Computed values

According to GGA-PBE, wurtzite CdSe (P63mc) has a density of 5.340 g/cm³, a mean distance to the nearest neighbour of 2.682 Å, a lattice constant a of 4.383 Å, a lattice constant c of 7.154 Å and a mean distance from the Cd site to its 4 nearest neighbours of 2.684 Å. In experiments on it, the density is 5.6738 g/cm³ (cadmoselite, X-ray density) and a = 4.3 Å (hexagonal, point group 6mm, single crystal).

According to PET-OMat-S (machine-learned potential), Al4 C5 Hf1 Zr1 (R3m, #160) (+1.2% biaxial strain in the (0001) plane) has a volume of 12 Å³ per atom.